formula & case & theory & remark & result \\
\hline
α-quartz SiO$_2$(0001) with 9.7 geminal silanols per nm² after substituting F for 9.7 OH per nm² & one impact of a neutral 50 eV Ar atom, incident along the normal, aimed at a point 0.1 Å from the highest Si atom, on a line that passes 0.91 Å from F 1.3 Å above the top and 0.10 Å from Si at the top, slab at 0 K & r2SCAN molecular dynamics & one trajectory, not a mean & max. Ar depth relative to the highest host atom (positive below, negative above) -1.00 Å; projectile–F distance of closest approach 1.51 Å; projectile–O distance of closest approach 2.13 Å; projectile–Si distance of closest approach 1.55 Å; peak recoil kinetic energy of any single Si atom in the slab 6.40 eV; peak recoil kinetic energy of any single O atom in the slab 5.46 eV \\
clean W(110) & one impact of a neutral 50 eV Ar atom, incident at 75° from the normal, on a line that passes 1.79 Å from W at the top and 1.24 Å from W at the top, slab at 0 K & r2SCAN molecular dynamics & one trajectory, not a mean & max. Ar depth relative to the highest host atom (positive below, negative above) -1.90 Å; projectile–W distance of closest approach 2.04 Å; peak recoil kinetic energy of any single W atom in the slab 0.24 eV \\